Calculated properties

1. GaTaO$_{4}$ (space group Pna2$_{1}$), (010)-oriented surface, 9.3 Å film: PBEsol E$_{surf}$ 1.68 J m⁻²
2. TaRuCo (space group P6$_{3}$/mmc), (10$\bar{1}$0)-oriented surface, 3.6 Å film: HSE06 (remark: doubtful: it includes the strain energy of another functional's geometry) E$_{surf}$ 2.99 J m⁻²